* PaAsTe in P4/nmm: DFT-LDA density of states within about 0.2 eV of the Fermi level 1.400 states/eV per atom
* tetragonal Nb4W in I4/m: r2SCAN meta-GGA density of states within about 0.2 eV of the Fermi level 1.134 states/eV per atom
* monoclinic Te3Se4 in C2/m, P = 4.5 GPa: PBEsol+D3 density of states within about 0.2 eV of the Fermi level 0.285 states/eV per atom
* rhombohedral copper peroxide in R-3m: r2SCAN+rVV10 density of states within about 0.2 eV of the Fermi level 0.876 states/eV per atom, mean Fermi velocity 2.308 10⁵ m/s
* tetragonal Sc4AsS3 in I4/mmm: SOGGA density of states within about 0.2 eV of the Fermi level 0.479 states/eV per atom
* monoclinic Mn4CuAgGa2 in Pm: HSE06 hybrid DFT (remark: doubtful: the run may have ended in a false, metastable or unconverged electronic or spin state) density of states within about 0.2 eV of the Fermi level 0.380 states/eV per atom
* orthorhombic Zn7Cu in Fmmm, -4.5% biaxial strain parallel to (010): optB88-vdW (remark: doubtful: the k-mesh, or the interpolation on it, may be too coarse) density of states within about 0.2 eV of the Fermi level 0.264 states/eV per atom
* monoclinic Mo2Ir3Co3 in Pm, uniaxial strain ∥ [100]: +1.5%: mTASK (remark: doubtful) density of states within about 0.2 eV of the Fermi level 0.463 states/eV per atom, spin polarisation near the Fermi level 1.43 %, largest spin moment on one atom 1.790 μB